Formula; Space group; Theory; Formation energy from the elements [eV per atom]
MgZn5S2Te4; Cm; PET-OMat-S+D3(BJ) (machine-learned potential); -0.6
Zn3AsBr3; Pm; r²SCAN+D3(BJ); -0.8
HfZrTi2Ge2Si6; C2; GGA-PBEsol; -0.6
LaOH; R-3m; MACE-MPA-0 (machine-learned potential); -2.4